N diffusion along the Rh(111)/Ti-terminated TiN(111) coincidence interface, commensurate 16:13 interface supercell, rotated 13.9°, TiN strained -0.4%/-0.4% by r2SCAN (remark: this method missed its lab check; an idealized interface) => energy of the substitutional N above the most stable state of N there 1.12 eV, energy of the interstitial N above the most stable state of N there 0.00 eV
CuAu-I ordered InGaAs<sub>2</sub> in P-4m2, #115, H<sub>i</sub>-V<sub>In</sub> associate, chemically ordered alloy, most stable configuration at every charge state by HSE06 (remark: not checked against measurements) => lowest principal value of the elastic dipole (positive if it expands the crystal) (charge 0) -21.1 eV, middle principal value of the elastic dipole (positive if it expands the crystal) (charge 0) -3.6 eV, highest principal value of the elastic dipole (positive if it expands the crystal) (charge 0) -1.8 eV
Cu-for-W substitution in a freestanding 2H-phase WS<sub>2</sub> monolayer by HSE06 (remark: the spin is unsure; may be a broken-symmetry spin state; such sites, shapes and spins missed their lab check) => net spin moment (charge -2) 1 μB
Ta_6/α-cristobalite SiO<sub>2</sub>(101) with 4.9 single Si–OH groups per nm², most stable configuration found, no reaction with the surface by r2SCAN+rVV10 (remark: this method missed its lab check; may include a change of the surface itself; rests on an intact structure that is metastable against reacting with the surface; the program warned about an electronic state) => energy to detach one atom as an isolated adatom 4.93 eV
a-InGaO (In:Ga = 2:1), O atom (bonded to 2 In and 1 Ga; 2.91 Å from the defect) at an O vacancy holding two H (charge +2; as one H on metal and a hydroxyl; the missing O was bonded to 3 In and 1 Ga; nearest metals In at 2.1 Å, Ga at 2.1 Å, In at 2.4 Å, In at 2.6 Å and In at 3.3 Å) by HSE06 on r2SCAN geometries (remark: such values missed their lab check; a learned potential made the glass) => quadrupole coupling C_Q of ¹⁷O 5.74 MHz
amorphous mixed oxide of indium, gallium and zinc in the atomic proportions 1:1:4, Zn atom (bonded to 4 O; 2.58 Å from the defect) at interstitial H (charge +1; as a hydroxyl; nearest metals Ga at 2.4 Å, Zn at 2.6 Å, In at 2.6 Å, Ga at 3.1 Å and Ga at 3.5 Å) by r2SCAN (remark: not checked against measurements; a learned potential made the glass; without the cell's charged background, about 0.2 eV higher per unit of positive charge; with the core hole its sign may differ) => initial-state Zn 1s binding-energy shift (relative to its element's mean in the defect-free film) -0.04 eV, initial-state Zn 1s binding-energy shift (relative to the same atom without the defect) 0.16 eV
β-ZrSi in Cmcm, (010) top surface, current along [001], single crystal with fully diffuse surfaces by r2SCAN + a Boltzmann size-effect model (remark: not checked against measurements; its bulk resistivity comes from a calculation that missed its lab check) => thin-film resistivity at 295 K (5 nm thick) 21.7 μΩ cm, thin-film resistivity at 295 K (10 nm thick) 16.8 μΩ cm, thin-film resistivity at 295 K (20 nm thick) 14.0 μΩ cm
reaction Ru(CH2CHCH2)2(cod)* → Ru(CH2CHCH2)(CH2CCH2)(cod)* + H* on Ru(0001), cod: 1,5-cyclooctadiene by harmonic transition-state theory on optB88-vdW//rev-vdW-DF2 (remark: the same calculation in rev-vdW-DF2 missed its lab check on barriers; a bond is so stretched that an adsorbate may be little more than its pieces; it probably has a faster way to split) => log10 of the backward rate constant in s⁻¹ (300 °C, per site at unit coverages) -6.2
gas-phase dissociative ionization e⁻ + WPhCl5 → WCl5 + Ph⁺ + 2 e⁻ by ωB97M-V//ωB97X-D3(BJ) (remark: not checked against measurements; far from the other functionals) => thermochemical threshold energy at 0 K 9.34 eV
EtCOOH adsorbed on Si(100)-(2×1), with one OH and one H on each dimer, and every OH on the same side of the row, intact molecule, surface coverage 0.85 nm^-2 by r2SCAN+rVV10 (remark: not checked against measurements; at best metastable, as a reacted form is lower in r2SCAN+rVV10) => adsorption energy (negative if bound) -0.79 eV
CH<sub>3</sub>N(a) → CH<sub>3</sub>(a) + N(a) on RhAl(110)-Al/Rh by harmonic transition-state theory on RPBE//rev-vdW-DF2 => log10 of the forward rate constant in s⁻¹ (200 °C) -8.6, log10 of the forward rate constant in s⁻¹ (300 °C) -4.9, log10 of the forward rate constant in s⁻¹ (400 °C) -2.2, log10 of the backward rate constant in s⁻¹ (300 °C, per site at unit coverages) 2.8
initially clean amorphous InGaZnO<sub>4</sub> with 3.4 O atoms per nm² each replaced by 2 F, cell area 1.16 nm² by r2SCAN+rVV10 (remark: a rebuilt layer, which a real surface needn't reach; one patch of a glass that a learned potential made) => mean Bader charge before the modification (surface Ga bonded to 1 F of the added atoms) 1.92 e, mean Bader charge after the modification (surface Ga bonded to 1 F of the added atoms) 1.99 e, mean length of the intact back bonds to O before the modification (surface Ga bonded to 1 F of the added atoms) 1.878 Å, mean length of the intact back bonds to O after the modification (surface Ga bonded to 1 F of the added atoms) 1.843 Å
gas-phase reaction Ir(CO)3(NO) → Ir(CO)3 + NO by PBE0-D3(BJ) (remark: not checked against measurements) => bond dissociation enthalpy at 298 K 184.6 kJ/mol, reaction entropy at 298 K and 1 bar 178 J/(mol K)
amorphous In-Ga-Zn oxide (In:Ga:Zn = 10:1:1), metal atom (of those within 4 Å) whose 1s level changes most at interstitial H (charge +1) by HSE06 ΔSCF on r2SCAN geometries (remark: not checked against measurements; a learned potential made the glass; without the cell's charged background, about 0.2 eV higher per unit of positive charge; some sites aren't minima in HSE06; some sites include a lasting rearrangement of the glass) => core-level In 3d binding-energy shift (relative to its element's mean in the defect-free film, mean over 10 sites where that is In) 0.19 eV, core-level In 3d binding-energy shift (relative to its element's mean in the defect-free film, lowest of 10 sites where that is In) -0.31 eV, core-level In 3d binding-energy shift (relative to its element's mean in the defect-free film, highest of 10 sites where that is In) 0.62 eV, core-level In 3d binding-energy shift (relative to its element's mean in the defect-free film, mean over the 3 sites where it's bonded to 5 O) 0.36 eV, core-level In 3d binding-energy shift (relative to its element's mean in the defect-free film, mean over the 6 sites where it's bonded to 6 O) 0.09 eV
Ge(110) covered with hydrogen except at the reacting site, band of the Ge-H stretch of GeH bonded to three Ge (3 modes per cell) at the reacting site after the step H2S(g) → SH* + H* (at two bonded surface atoms (bare Ge and bare Ge)), simulation cell of 1.4 nm² by rev-vdW-DF2 (remark: the product may have lower forms) => harmonic wavenumber (intensity-weighted mean) 1966 cm-1
cubic TiN in Fm-3m, #225, bound H–vacancy pair, with the vacancy on the Ti site, by r2SCAN (remark: not checked against measurements) => log10 of the vacancies per host atom needed to trap half of the H (100 °C) -25.1, log10 of the vacancies per host atom needed to trap half of the H (400 °C) -14.3, log10 of the vacancies per host atom needed to trap half of the H (800 °C) -9.3
an isolated pair of neutral C and Lu atoms, lowest electronic state found, head-on collision, by centre-of-mass energy by scalar-relativistic CCSD(T) (remark: not checked against measurements) => distance of closest approach (at 3000 eV) 0.2871 Å
amorphous mixed oxide of indium, gallium and zinc in the atomic proportions 1:3:2, O atom (bonded to 1 Ga and 3 Zn; 2.94 Å from the defect) at interstitial H (charge -1; as H on metal; nearest metals Zn at 1.7 Å, Zn at 1.7 Å, Zn at 2.4 Å, Zn at 3.1 Å and In at 3.1 Å) by r2SCAN (remark: not checked against measurements; a learned potential made the glass; usually not the lowest form at this charge; without the cell's charged background, about 0.2 eV higher per unit of positive charge; with the core hole its sign may differ) => initial-state O 1s binding-energy shift (relative to its element's mean in the defect-free film) 0.03 eV, initial-state O 1s binding-energy shift (relative to the same atom without the defect) -0.11 eV
single Cs adatom on a free-standing pristine GaS monolayer, at its landing site by r2SCAN+rVV10 => Bader charge of Cs 0.90 e, shortest Cs-S distance 3.43 Å
clean Si(001)-2×1, reaction PH3(g) → PH2* + H* (dissociative adsorption; PH2 goes to the Si atom and H to the P atom) at the two atoms of one dimer (bare Si and bare P), 2.36 nm² cell by r2SCAN+rVV10 (remark: not checked against measurements) => reaction energy (from the separated reactants to the product) -1.49 eV
gaseous Ir(CO)(NH3), name: ammine(carbonyl)iridium by r2SCAN-D4//ωB97X-D3(BJ) (remark: not checked against measurements) => vertical ionization energy 7.59 eV, adiabatic ionization energy 7.60 eV
tetragonal MoSi<sub>2</sub> in I4/mmm, #139, C11b phase, under uniaxial compressive stress along [100] by r2SCAN (remark: not checked against measurements; in r2SCAN an instability sets in before the peak) => ideal compressive strength (first peak of the true stress) 57.1 GPa, engineering compressive strain at the peak stress 15.1 %, ratio of the ideal strength to the Young's modulus 0.149
breaking of the In-N bond in a cluster model of InN, In(OH)F(H<sub>2</sub>O)-NHIn(OH)<sub>2</sub>(H<sub>2</sub>O), on reaction with HF in the aqueous phase, with 3 extra explicit water molecules and 1 M etchant, route where the new group first attaches to the metal by B3LYP-D4/C-PCM (remark: this method missed its lab check; the metal has fewer neighbors than in many solids, so may react far more easily than its film; the metal may hold too few waters; ωB97M-V's barriers on metals are below measured ones; forms with a further bridge, which can be much lower, were left out) => Gibbs energy rise at 25 °C (between the two points that set ωB97M-V's barrier) 65.6 kJ/mol
reaction of WOCl<sub>4</sub> with SiH<sub>2</sub>Cl<sub>2</sub> to form WO(SiHCl<sub>2</sub>)Cl<sub>3</sub> and HCl in the gas phase by ωB97X-D3(BJ) => reaction entropy at 298 K and 1 bar -8.6 J/(mol K), zero-point contribution to the reaction enthalpy -5.0 kJ/mol